| formula | space group | functional | remark | me* [m_e] |
|---|---|---|---|---|
| Al6P5As | Pmm2 | DFT (LDA) | doubtful | 0.30 |